Zr5SiSb3 (P63/mcm), dilute As solute; r2SCAN meta-GGA (remark: it replaces Si); heat of solution at saturation: 0.16 eV; change of volume: 2.9 Å³ per solute atom
akimotoite (MgSiO3) (R-3), Yb on Mg's site, in the growth that favours it most; r2SCAN with HSE06 band edges; formation energy with Fermi level in mid gap: 1.63 eV
Nd(SO4)(OH) (P21/c), Cl on O's site, site 4e at 0.24 0.59 0.04, in the growth that favours it most; r2SCAN with HSE06 band edges (remark: further charges may be stable); formation energy with Fermi level at valence band top (charge +1): -1.72 eV; formation energy with Fermi level at valence band top (charge -1): 7.28 eV
monoclinic KBOF2 (P21/c), potassium vacancy (VK), on the 4e position, fractional coordinates 0.1, 0.09, 0.43; r2SCAN with HSE06 band edges (remark: further charges may be stable); transition level above valence band (0/-1): 2.55 eV; transition level below conduction band (0/-1): 5.56 eV
BaV6O11 (P63/mmc), (10-11) surface, ending in half a plane of O over V, BaO2 and 3 V and, on the other side, ending in O over half a plane of O and V; r2SCAN meta-GGA; mean surface energy: 1.33 J/m²; mean tensile surface stress averaged over directions: 0.1 N/m
triclinic Cu2InAlSe3S (P1), (01-1)-oriented surface, Se termination above Al, from the bulk band edges; HSE06 hybrid DFT; ionization energy: 5.80 eV
orpiment (arsenic(III) sulfide) (P21/c), nitrogen at the sulfur position (NS), on the 4e position, fractional coordinates 0.39, 0.62, 0.9; r2SCAN+rVV10 with HSE06 band edges; unpaired electrons (charge +1): 0.00; unpaired electrons (charge 0): 1; unpaired electrons (charge -1): 0.00
rhombohedral CaZn3(CO3)4 (R32), (11-23)-oriented surface, a half layer of O termination above C (out of ZnC2), Ca, a half layer of O, O, O, a half layer of Zn, C, 2 O, 2 O (out of 3 O) and ZnC2, from the bulk band edges; r2SCAN meta-GGA; ionization energy: 6.40 eV
Nb0.75Y0.25B2 (P6/mmm), random substitutional alloy; r2SCAN meta-GGA; mean nearest neighbour distances (Nb–B): 2.49 Å; mean nearest neighbour distances (Y–B): 2.54 Å
Zn2SeS (R3m); r2SCAN meta-GGA; volume: 21.1 Å³ per atom
gamma-TeO2 (P212121), interstitial H; r2SCAN with HSE06 band edges; transition level above valence band (+1/-1): 3.19 eV; transition level below conduction band (+1/-1): 1.05 eV
trigonal Ba5V5O14 (P-3m1), (01-11)-oriented surface, Ba termination above O, from the bulk band edges; HSE06 hybrid DFT; electron affinity: 1.52 eV
β-gallium(III) oxide (C2/m), interstitial gold atom (Au_i); DD-RSH-CAM; transition level above valence band (+4/+3): 0.88 eV; transition level below conduction band (+4/+3): 4.84 eV; transition level above valence band (+3/+1): 2.05 eV; transition level below conduction band (+3/+1): 3.68 eV
monoclinic CaP4O11 (P21/c), (010)-oriented surface, O termination above O, O, O, P and P, from the bulk band edges; HSE06 hybrid DFT; ionization energy: 9.99 eV
cinnabar (mercury sulfide), small hole polaron; r2SCAN+rVV10 (remark: no self-trapped carrier was found); trapping energy: 0.00 eV
monoclinic Bi2P4O13 (C2/c), magnesium at the bismuth position (MgBi); r2SCAN with HSE06 band edges (remark: further charges may be stable); unpaired electrons (charge 0): 1; unpaired electrons (charge -1): 0.00
orthorhombic Ca3MgTe4 (Cmmm), (201)-oriented surface, Te termination above Ca3MgTe2; r2SCAN+rVV10; surface energy: 0.43 J/m²
tetragonal LaZnPO (P4/nmm), lanthanum-on-zinc antisite defect (LaZn), at the chemical potential limit most favorable to the defect; r2SCAN with HSE06 band edges (remark: further charges may be stable); formation energy with Fermi level in mid gap: 2.58 eV
corundum (aluminum oxide), carbon at the aluminum position paired with carbon at the aluminum position (CAl–CAl); r2SCAN meta-GGA; binding energy (positive if they attract) (C_Al(+2) + C_Al(+2) → C_Al–C_Al(+4)): 0.52 eV; binding energy (positive if they attract) (C_Al(+1) + C_Al(+2) → C_Al–C_Al(+3)): 1.12 eV; binding energy (positive if they attract) (C_Al(+1) + C_Al(+1) → C_Al–C_Al(+2)): 1.45 eV; binding energy (positive if they attract) (C_Al(-1) + C_Al(-1) → C_Al–C_Al(-2)): 4.51 eV
hexagonal Y10Sn3Sb3 (P-62m), (10-11)-oriented surface, a half layer of Y termination above Sb; r2SCAN meta-GGA; work function: 3.15 eV
rhombohedral Ba2La2ZnW2O12 (R-3), (0001)-oriented surface, Ba termination above 3 O, from the bulk band edges; HSE06 hybrid DFT; electron affinity: 0.62 eV
monoclinic Ca6Zn2O (P21/c), (001)-oriented surface, Ca termination above 2 Zn; r2SCAN meta-GGA; work function: 2.82 eV
tetragonal AgMgAsO4 (I-4), lithium at the magnesium position (LiMg); r2SCAN with HSE06 band edges (remark: further charges may be stable); zero phonon line (electron capture at charge 0): 1.94 eV; relaxation energy (electron capture at charge 0): 0.95 eV; mean phonon energy (electron capture at charge 0): 62 meV; lower bound on the Huang Rhys factor (electron capture at charge 0): 15.3; classical barrier to nonradiative capture (electron capture at charge 0): 0.26 eV; emission peak if radiative (electron capture at charge 0): 0.99 eV
rhombohedral manganese diselenide (R-3m); r2SCAN+rVV10; exfoliation energy: 19.7 meV/Å²; exfoliation energy: 71 meV/atom; exfoliation energy from a better stacking: 21.1 meV/Å²; layer work function: 5.22 eV
Be2GeSiAs4 (I-4), Li on Be's site, site 2c at 0 0.5 0.25; r2SCAN with HSE06 band edges; transition level above valence band (0/-1): 0.04 eV; transition level below conduction band (0/-1): 1.21 eV
tetragonal Hf3SiO8 (I-42m), (001)-oriented surface, 2 O termination above 2 Hf, from the bulk band edges; HSE06 hybrid DFT; electron affinity: 2.55 eV
orthorhombic LaInO3 (Pnma), (100) surface, ending in 2 O over LaO; r2SCAN meta-GGA; outer atoms move out from slab middle (O): -0.31 Å
Ba2LaBiO6 (C2/m), O vacancy, site 4i at 0.27 0 0.19; r2SCAN with HSE06 band edges (remark: further charges may be stable); transition level above valence band (+2/0): 2.13 eV; transition level below conduction band (+2/0): 1.37 eV
triclinic Bi4O7 (P-1), (110)-oriented surface, Bi termination above O; r2SCAN meta-GGA; outer atoms move out from slab middle (Bi): -0.24 Å
monoclinic Cu2In2SeS3 (C2), indium-on-copper antisite defect (InCu); r2SCAN with HSE06 band edges (remark: further charges may be stable); transition level above valence band (+2/+1): 1.04 eV; transition level below conduction band (+2/+1): 0.04 eV; transition level above valence band (+1/0): 1.08 eV; transition level below conduction band (+1/0): 0.01 eV
Pt2Si (I4/mmm), neutral Si vacancy, Si-rich; r2SCAN meta-GGA; formation energy: 2.26 eV
L12 VRh3, (111)-oriented surface, VRh3 termination above VRh3; r2SCAN meta-GGA; outer atoms move out from slab middle (V): -0.19 Å; outer atoms move out from slab middle (Rh): -0.04 Å